DFT results

amorphous multicomponent oxide with In, Ga and Zn cations in a mole ratio of 1:1:2, O atom (bonded to 1 In, 1 Ga and 2 Zn; 3.59 Å from the defect) at an O vacancy holding one H (charge -1; as H on metal; the missing O was bonded to 1 In and 2 Zn; nearest metals Zn at 1.9 Å, Zn at 2.3 Å, Zn at 2.9 Å, In at 2.9 Å and Zn at 3.3 Å)
functional: DFT-r2SCAN
remark: not checked against measurements; a learned potential made the glass; it may ionize in a larger cell; metals trap two of the electrons, and in HSE06 such forms are almost never as stable as charge +1; includes a lasting rearrangement of the glass; without the cell's charged background, about 0.2 eV higher per unit of positive charge; with the core hole its sign may differ
O 1s binding energy shift without final-state effects, relative to the O average in the defect-free film: 0.25 eV
initial-state chemical shift of the O 1s XPS binding energy from the same atom's defect-free value: 0.18 eV

the gas-phase dissociative ionization e⁻ + Ti(CF3)(OMe)3 → Ti(CF3)(OMe)2⁺ (rearranged) + OCH3 + 2 e⁻
functional: B2GP-PLYP-D3(BJ)//ωB97X-D3(BJ)
remark: not checked against measurements
0 K thermochemical threshold energy: 10.11 eV

the gas-phase dissociative electron attachment e⁻ + SiCl(OEt) → Si(OEt) + Cl⁻
functional: CCSD(T)//ωB97X-D3(BJ)
remark: not checked against measurements
0 K thermochemical threshold energy: 1.10 eV

5-layer stack of WSe2 in AbA BcB CbC BcB CaC stacking, stacking listed bottom to top, anions in uppercase
functional: DFT (LDA)
remark: not checked against measurements; the LDA lacks long-range dispersion
interlayer binding energy per unit area per interface: 12.93 meV/Å²

Cu2O(100) with 5.6 bridging OH per nm² (a model of copper's native oxide), reaction Mo(MeCp)(CO)2(NO) → Mo(CO)2(NO)* + MeCp* (Mo(MeCp)(CO)2(NO) = dicarbonyl(methylcyclopentadienyl)(nitrosyl)molybdenum), 1.43 nm² cell
functional: rev-vdW-DF2//r2SCAN+rVV10
remark: not checked against measurements
ΔE_rxn (separated reactants → adsorbed products, surface annealed): 0.97 eV

a-Al2O3, one Ne atom, lowest-energy interstitial site of one cell, centre 2.51 Å from the nearest pristine host atom, shortest contact with the host Ne···O 2.60 Å, static configuration
functional: r2SCAN+rVV10
remark: a learned potential made the glass
rigid-host harmonic ω_max of the guest: 210 cm-1
harmonic vibrational frequency of the guest's 2nd highest mode with the glass atoms frozen: 160 cm-1
ω_harm of the guest (3rd highest mode, fixed host): 130 cm-1

Cu(111) slab with a single Br-for-Cu substitution at 4.1 Å depth
functional: RPBE on rescaled rev-vdW-DF2 geometries
remark: the same calculation in rev-vdW-DF2 missed its lab check on pure metals
substitutional formation energy E_f (μ_Br from gaseous HBr minus 1/2 H2, μ_Cu from bulk solid Cu): 2.68 eV

initially bare Pt(111), after adsorbing 3.7 Br per nm², reaction Br(g) → Br(surface), 0.80 nm² cell
functional: RPBE//r2SCAN+rVV10
remark: r2SCAN+rVV10 missed its lab check; r2SCAN+rVV10's magnetism here may be an artefact
average reaction energy from zero to this coverage: -1.97 eV

2×1-reconstructed Si0.5Ge0.5(100) surface, one H per dimer atom, etch step (*Si)2(*SiH)GeH + HCl(g) → (*Si)(*SiH)GeHCl + *SiH (HCl breaking the Ge-Si back bond), one Ge at the site coordinated before the step to H at 1.54 Å and Si at 2.40, 2.41 and 2.44 Å, 1.22 nm² simulation cell
functional: rev-vdW-DF2//r2SCAN+rVV10
remark: r2SCAN+rVV10 missed its lab check on barriers; a lower path may exist; one random arrangement of the alloy; other bonds change too
barrier height measured from the adsorbed state: 1.65 eV
ΔETS (relative to the separated reactants): 1.47 eV
reverse barrier height referenced to an intermediate: 0.44 eV
largest cumulative energy rise between any state and a later one on the reaction pathway: 1.65 eV

pristine Ru(0001), reaction HfCl4 → HfCl3* + Cl* at a full inhibitor layer of 2,2,6,6-tetramethyl-3,5-heptanedione (enol) (bound by Hthd → C11H19O2* + ½ H2; 1.9 per nm²), less one molecule per cell,, in-plane cell area 1.57 nm², pressure of the gas 10 Pa
functional: transition-state theory on optB88-vdW//r2SCAN+rVV10
remark: not checked against measurements; the product can fall back, so it assumes a further step that takes 1 s; with estimated vibrations
log10(net TOF / s⁻¹) at 150 °C, without competing reactions: 0.1
log10(net TOF / s⁻¹) at 250 °C, without competing reactions: 0.2
log10(net TOF / s⁻¹) at 350 °C, without competing reactions: 0.3

clean TiN(100) surface, recoil ejection of N from the surface, kick 50° from the outward normal at a random open azimuth to the N atom, which has 5 N-Ti bonds to the surface and is outermost, 0.71 nm² cell at 0 K, one trajectory after a recoil of 12.61 eV
functional: r2SCAN molecular dynamics
kinetic energy of N along the surface normal at t = 68.26 fs: 0.61 eV

P42/nmc Hf0.5Zr0.5O2 containing 3.12% uncompensated V_O per O site, in-plane lattice fixed to the polar phase's (111) plane at 0% biaxial strain, most stable orientation of this phase, one Hf16Zr16O62 special quasirandom structure
functional: DFT-r2SCAN
remark: the same calculation in r2SCAN+rVV10 missed its lab check
mean static dielectric constant at fixed strain: 75.4
static κ normal to the film at fixed strain, fourfold axis about 55° off the film normal: 85.6
smallest principal static relative permittivity, strain-clamped: 18.0
ε2^S (static, ε1^S ≤ ε2^S ≤ ε3^S, principal values): 86.5
highest principal static relative permittivity at constant strain: 121.7